According to MACE-MPA-0 (machine-learned potential), Nb2Mn3Co (R-3m) (remark: without LO-TO splitting) has a highest zone-center phonon of 228 cm⁻¹.
According to MACE-MPA-0 (machine-learned potential), Rh3AgCu2Al2 (Pmmm) has a bulk modulus of 168 GPa.
At the LDA level, Y7In2Se3 (C2/m) (+3% biaxial strain in the (001) plane, other dimensions held) shows a density of states within about 0.4 eV of the Fermi level of 0.924 states/eV per atom.
At the PET-OMAD-S (machine-learned potential) level, Cu2CdSnTe4 (I-42m) shows a volume of 29.6 Å³ per atom.
According to GGA-PBEsol, Sn5S2Se2Te (C2/m) has a formation energy of -0.39 eV per atom.
At the PET-MAD-S 1.6 (machine-learned potential) level, TaNbRu3 (I4mm) shows a volume of 15.7 Å³ per atom.
According to rev-vdW-DF2, Ti5Se6 (R-3m) has a calculated band gap of 0.00 eV.
At the GGA-PBEsol level, BaPb2Ag3O6 (C2/m) shows a formation energy of -0.88 eV per atom.
At the SCAN+rVV10 level, Ge2SnSSe5 (Cm) (remark: doubtful) shows an electron effective mass of 0.32 electron masses.
At the GAM level, PbHg4S5 (I4/mmm) (at 1 GPa) shows a density of states within about 0.2 eV of the Fermi level of 0.262 states/eV per atom.
According to r2SCAN-L, PtAu4Cu3 (Pmmm) (remark: doubtful: it includes the strain energy of another functional's geometry) has a formation energy of -0.02 eV per atom.
At the TM level, NbMoWSSe5 (Cm) shows a density of states within about 0.2 eV of the Fermi level of 0.365 states/eV per atom.
At the HSE06 level, YBiO4 (I4_1/amd) shows a calculated smallest direct gap of 2.490 eV.
At the SCAN+rVV10 level, dinickel germanide (P-62m) shows a formation energy of -0.35 eV per atom. In experiments on Ni2Ge (Pnma), the formation enthalpy is -110.1 kJ/mol, or -0.3804 eV/atom.
According to r²SCAN, In3AlGa2As3Sb3 (P31m) has an elastic constant C33 of 118.7 GPa, an elastic constant C44 of 24.23 GPa, a Poisson's ratio (Hill average) of 0.268, a Vickers hardness (empirical estimate) of 4.608 GPa, a longitudinal speed of sound in a polycrystal of 4.262 km/s and a transverse speed of sound in a polycrystal of 2.401 km/s.
At the r²SCAN level, Ru3Si (Fm-3m) shows a density of 10.13 g/cm³, a mean distance to the nearest neighbour of 2.603 Å, a lattice constant a of 6.011 Å and a mean distance from the Ru site to its 8 nearest neighbours of 2.603 Å.
According to r2SCAN+rVV10, V6MnCo (Cmmm) (pressurized to 10 GPa) has a density of states within about 0.4 eV of the Fermi level of 0.774 states/eV per atom.
According to r²SCAN, In5N2Sb3 (Imm2) (in the unit cell of In5N2As3) has a density of states within about 0.2 eV of the Fermi level of 0.087 states/eV per atom.
According to OFR2, ZrTaGeSn (P3m1) has a calculated band gap of 0.00 eV.
At the SevenNet-l3i5 (machine-learned potential) level, HfPtSi (P-62m) shows a shear modulus (Hill average) of 59.05 GPa, a Young's modulus (Hill average) of 160.5 GPa, an elastic constant C11 of 267.6 GPa, an elastic constant C12 of 154.2 GPa, an elastic constant C13 of 152.7 GPa and an elastic constant C33 of 252.1 GPa.
At the MACE-MPA-0 (machine-learned potential) level, MoSnS4 (Pmmn) (remark: doubtful: it includes the strain energy of another functional's geometry) shows a formation energy of -0.30 eV per atom.
At the GGA-PBEsol level, Mn3Pt12Cu (P4/mmm) (remark: without LO-TO splitting) shows a highest zone-center phonon of 224 cm⁻¹.
According to WC, Cu2Cr3SbSe8 (R-3m) (parallel spins) has a magnetic moment of 0.56 μB per atom.
According to GGA-PBEsol, Al3HfRh8 (P3m1) has a volume of 15.1 Å³ per atom.